At the HSE level, Sc₃SeBr₇ (P3m1) shows a calculated least direct gap of 3.45 eV.